Simulation summary

[SCAN+rVV10] tetragonal WZnAl2 (1 0 0) (space group I-4m2), 3.7 Å thick film (remark: doubtful: it includes the strain energy of another functional's geometry): surface energy γ = 2.51 J/m^2
[DFT-PBEsol] tetragonal Cs2PdH4 (1 0 0) (space group P4_2/mnm), 6.1 Å thick film: surface energy γ = 0.16 J/m^2